DFT results

Q: What does GGA-PBEsol give for a 2-atom Zn cluster on Mo(110) (lowest form found, unreacted with the surface) (remark: the same calculation in r2SCAN+rVV10 missed its lab check)?
A: The binding energy per atom relative to isolated adatoms (positive = bound) is 0.10 eV, the adatom detachment energy (one atom, final state an isolated adatom) is 0.20 eV, the E_f/atom, referenced to the bulk metal is -0.34 eV and the Eb = (E_slab + n E_atom − E_cluster/slab)/n is 1.93 eV.

Task: estimate the GGA-PBEsol result for a 6-atom Pt cluster on bare TiC(100) (lowest form found, unreacted with the surface) (remark: the same calculation in r2SCAN+rVV10 missed its lab check; a larger cell may hold a lower, longer shape).
Answer: binding energy per atom relative to isolated adatoms (positive = bound) 0.75 eV, adatom detachment energy (one atom, final state an isolated adatom) 0.82 eV, E_f/atom, referenced to the bulk metal 0.53 eV, E_frag (4 + 2 atoms, fragments adsorbed) 1.56 eV and E_frag (3 + 3 atoms, fragments adsorbed) 1.36 eV

Q: What does r²SCAN+rVV10 give for a 5-atom Sb cluster on bare CoSi₂(111), ending in a Si-Co-Si trilayer (lowest-energy structure found, unreacted with the surface) (remark: this method missed its lab check)?
A: The binding energy per atom relative to isolated adatoms (positive = bound) is -0.40 eV, the adatom detachment energy (one atom, final state an isolated adatom) is -0.99 eV, the Eb = (E_slab + n E_atom − E_cluster/slab)/n is 3.61 eV and the E_frag (3 + 2 atoms, fragments adsorbed) is -0.95 eV.

Q: What does RPBE give for a 3-atom niobium nucleus on the clean distorted cubic TaN(100) surface (lowest-energy structure found, unreacted with the surface) (remark: the same calculation in r2SCAN+rVV10 missed its lab check; rests on an intact structure that is metastable against reacting with the surface; a soft, vacancy-free slab, unlike the real crystal)?
A: The binding energy per atom relative to isolated adatoms (positive = bound) is 1.10 eV, the adatom detachment energy (one atom, final state an isolated adatom) is 1.51 eV, the E_f/atom, referenced to the bulk metal is 1.56 eV and the Eb = (E_slab + n E_atom − E_cluster/slab)/n is 4.83 eV.

Task: estimate the GGA-PBEsol result for a 2-atom Sb cluster on Si(100)-(2×1), with one H on each dimer atom (lowest form found, unreacted with the surface) (remark: the same calculation in r2SCAN+rVV10 missed its lab check; rests on an intact structure that is metastable against reacting with the surface).
Answer: binding energy per atom relative to isolated adatoms (positive = bound) 1.00 eV, adatom detachment energy (one atom, final state an isolated adatom) 2.01 eV and Eb = (E_slab + n E_atom − E_cluster/slab)/n 1.86 eV

Task: estimate the rev-vdW-DF2 result for a 3-atom Bi cluster on bare wurtzite ZnO(10-10) (lowest form found, unreacted with the surface) (remark: the same calculation in r2SCAN+rVV10 missed its lab check).
Answer: binding energy per atom relative to isolated adatoms (positive = bound) 0.79 eV, adatom detachment energy (one atom, final state an isolated adatom) 0.91 eV and Eb = (E_slab + n E_atom − E_cluster/slab)/n 2.55 eV

Task: estimate the rev-vdW-DF2 result for 3-atom rhenium nucleus on α-cristobalite SiO₂(101) bearing 4.9 single (non-geminal) silanols per nm² (lowest-energy structure found, unreacted with the surface) (remark: the same calculation in r2SCAN+rVV10 missed its lab check; may include a change of the surface itself; rests on an intact structure that is metastable against reacting with the surface; the flat form isn't level).
Answer: binding energy per atom relative to isolated adatoms (positive = bound) 2.98 eV, adatom detachment energy (one atom, final state an isolated adatom) 4.26 eV, E_f/atom, referenced to the bulk metal 4.84 eV and Eb = (E_slab + n E_atom − E_cluster/slab)/n 3.25 eV

Task: estimate the r²SCAN+rVV10 result for an adsorbed 4-atom Co cluster on hydroxylated monoclinic-phase HfO₂(-111) carrying 2.3 terminal and 2.3 bridging OH per nm² (lowest-energy structure found, unreacted with the surface) (remark: this method missed its lab check).
Answer: binding energy per atom relative to isolated adatoms (positive = bound) 0.89 eV, Eb = (E_slab + n E_atom − E_cluster/slab)/n 2.99 eV and E_frag (2 + 2 atoms, fragments adsorbed) 1.21 eV

Task: estimate the RPBE result for Ag(111)-supported Sb4 cluster (lowest-energy structure found, unreacted with the surface) (remark: the same calculation in r2SCAN+rVV10 missed its lab check).
Answer: binding energy per atom relative to isolated adatoms (positive = bound) 0.42 eV, adatom detachment energy (one atom, final state an isolated adatom) 0.41 eV, Eb = (E_slab + n E_atom − E_cluster/slab)/n 2.47 eV and E_frag (2 + 2 atoms, fragments adsorbed) 0.75 eV

Q: What does r²SCAN+rVV10 give for zinc cluster (n = 4) on a monolayer MoTe₂ support (lowest-energy structure found, unreacted with the surface) (remark: this method missed its lab check)?
A: The binding energy per atom relative to isolated adatoms (positive = bound) is 0.31 eV, the adatom detachment energy (one atom, final state an isolated adatom) is 0.40 eV, the E_f/atom, referenced to the bulk metal is 1.17 eV, the Eb = (E_slab + n E_atom − E_cluster/slab)/n is 0.52 eV and the E_frag (2 + 2 atoms, fragments adsorbed) is 0.77 eV.

Task: estimate the GGA-PBEsol result for a cluster of 2 Ag atoms on the clean rutile TiO₂(110) surface (lowest-energy structure found, unreacted with the surface) (remark: the same calculation in r2SCAN+rVV10 missed its lab check; depends on the slab's thickness).
Answer: binding energy per atom relative to isolated adatoms (positive = bound) 0.75 eV, adatom detachment energy (one atom, final state an isolated adatom) 1.50 eV, E_f/atom, referenced to the bulk metal 1.40 eV and Eb = (E_slab + n E_atom − E_cluster/slab)/n 1.69 eV

Task: estimate the GGA-PBEsol result for Sb_6 cluster on the clean RuO₂(110) surface (lowest-energy structure found, unreacted with the surface) (remark: the same calculation in r2SCAN+rVV10 missed its lab check; a larger cell may hold a lower, longer shape; the slab's magnetism may be an artefact).
Answer: binding energy per atom relative to isolated adatoms (positive = bound) 0.46 eV, adatom detachment energy (one atom, final state an isolated adatom) 0.61 eV, Eb = (E_slab + n E_atom − E_cluster/slab)/n 3.58 eV, E_frag (4 + 2 atoms, fragments adsorbed) 0.28 eV and E_frag (3 + 3 atoms, fragments adsorbed) 0.28 eV